DFT results

r2SCAN+D3(BJ) gives the (001) surface of Sc5S2 (C2/c) (12.4 Å film) (remark: doubtful: it includes the strain energy of another functional's geometry) a surface energy γ of 1.55 J/m². hybrid DFT (HSE06) gives a (110)-oriented Ti2WNi surface (P4/mmm, No. 123) (8.8 Å thin film) (remark: doubtful: it includes the strain energy of another functional's geometry) a surface energy γ of 2.51 J/m². hybrid DFT (HSE06) gives a (001)-oriented K2HgCl4 surface (C2/m, No. 12) (20.6 Å thin film) a surface energy γ of 0.10 J/m². hybrid DFT (HSE06) predicts that a (100)-oriented BaIr2In5 surface (Immm, No. 71) (10.9 Å thin film) (remark: doubtful: it includes the strain energy of another functional's geometry) has a surface energy γ of 0.92 J/m². DFT (r2SCAN) gives a (110)-oriented Pt3Sb2 surface (Ibam, No. 72) (22.3 Å thin film) a surface energy γ of 1.38 J/m². HISS predicts that a (100)-oriented SrYSe2F surface (P4/nmm, No. 129) (6.1 Å thin film) (remark: doubtful: it includes the strain energy of another functional's geometry) has a surface energy γ of 0.87 J/m². r2SCAN+rVV10 gives a (110)-oriented NbVRu2 surface (P4/mmm, No. 123) (8.2 Å thin film) a surface energy γ of 3.14 J/m². DFT (r2SCAN) gives a (101)-oriented Ti6C2N surface (P42/mnm, No. 136) (8.7 Å thin film) a surface energy γ of 3.02 J/m². hybrid DFT (HSE06) predicts that a (100)-oriented Cs2MgI4 surface (I4/mmm, No. 139) (11.6 Å thin film) has a surface energy γ of 0.09 J/m². PBEsol+D3(BJ) gives a (010)-oriented InAl2P2Sb surface (Imm2, No. 44) (12.4 Å thin film) (remark: doubtful: it includes the strain energy of another functional's geometry) a surface energy γ of 0.98 J/m². DFT (r2SCAN) gives a (11-20)-oriented TiCoSi4 surface (R-3m, No. 166) (7.2 Å thin film) a surface energy γ of 1.85 J/m². DFT-LDA predicts that a (110)-oriented Ir2ZnAl surface (Fm-3m, No. 225) (12.7 Å thin film) (remark: doubtful: it includes the strain energy of another functional's geometry) has a surface energy γ of 2.51 J/m². r2SCAN+SOC gives a (100)-oriented MoSi2-type Au2Al surface (10.0 Å thin film) a surface energy γ of 1.32 J/m². DFT (r2SCAN) gives a (001)-oriented La2AsSe surface (I41/amd, No. 141) (6.1 Å thin film) a surface energy γ of 0.64 J/m². EAM (force field) gives a (110)-oriented Fe2PtAu surface (P4/mmm, No. 123) (5.7 Å thin film) a surface energy γ of 1.99 J/m². PET-OMat-S (machine-learned potential) predicts that a (100)-oriented NpAl4 surface (Imma, No. 74) (6.6 Å thin film) (remark: not the ground state) has a surface energy γ of 1.12 J/m². r2SCAN+D4 gives a (100)-oriented layered antiperovskite Na4OI2 surface (9.3 Å thin film) a surface energy γ of 0.34 J/m². r2SCAN+SOC predicts that a (100)-oriented MgPd8 surface (I4/mmm, No. 139) (16.5 Å thin film) (remark: doubtful: it includes the strain energy of another functional's geometry) has a surface energy γ of 1.82 J/m². DFT-LDA predicts that a (100)-oriented SrIn8 surface (I4/mmm, No. 139) (9.8 Å thin film) (remark: doubtful: it includes the strain energy of another functional's geometry) has a surface energy γ of 0.44 J/m². PET-OMat-S (machine-learned potential) gives a (100)-oriented Ba2In surface (Pnma, No. 62) (11.7 Å thin film) a surface energy γ of 0.31 J/m². HISS predicts that a (100)-oriented Nb2Rh5Pt5 surface (C2/m, No. 12) (15.6 Å thin film) (remark: doubtful: it includes the strain energy of another functional's geometry) has a surface energy γ of 2.47 J/m². hybrid DFT (HSE06) predicts that a (001)-oriented Sc2Ti2Sn2N surface (I4/mmm, No. 139) (14.7 Å thin film) (remark: doubtful: it includes the strain energy of another functional's geometry) has a surface energy γ of 0.74 J/m². r2SCAN+SOC gives a (110)-oriented B1 InAs surface (12.0 Å thin film) (remark: doubtful: it includes the strain energy of another functional's geometry) a surface energy γ of 0.59 J/m². Measurements on InAs (F-43m) find a surface energy of 0.43 J/m² (single crystal, (110) face, indentation). HISS+SOC predicts that a (110)-oriented Ca2AuGa surface (P4/mmm, No. 123) (7.6 Å thin film) (remark: doubtful: it includes the strain energy of another functional's geometry) has a surface energy γ of 0.72 J/m².